Computed values

compound, system, functional, remark, core-level In 3d binding-energy shift (relative to its element's mean in the defect-free film) [eV]
a-InGaZnO (In:Ga:Zn = 2:1:2), "In atom (with a share of the trapped electrons; neighbours O at 2.11, 2.18 and 2.25 Å; nearest metal In at 2.89 Å; 4.06 Å from the defect) at interstitial H (charge -1; as a hydroxyl; nearest metals Zn at 2.4 Å, In at 2.5 Å, Zn at 2.7 Å, In at 2.9 Å and In at 3.0 Å)", HSE06 ΔSCF on r²SCAN geometries, "not checked against measurements; a learned potential made the glass; it may ionize in a larger cell; metals trap two of the electrons, and in HSE06 such forms are almost never as stable as charge +1; without the cell's charged background, about 0.2 eV higher per unit of positive charge", -0.54
a-InGaZnO (In:Ga:Zn = 3:2:1), "In atom (with a share of the trapped electrons; neighbours O at 2.10, 2.20 and 2.21 Å; nearest metal Ga at 2.74 Å; 2.1 Å from the defect) at an O vacancy holding one H (charge -1; as H on metal; the missing O was bonded to 2 In and 2 Ga; nearest metals Ga at 1.6 Å, In at 2.1 Å, Ga at 2.2 Å, In at 2.8 Å and Zn at 3.4 Å)", r²SCAN ΔSCF, "not checked against measurements; a learned potential made the glass; it may ionize in a larger cell; metals trap two of the electrons, and in HSE06 such forms are almost never as stable as charge +1; without the cell's charged background, about 0.2 eV higher per unit of positive charge", -0.35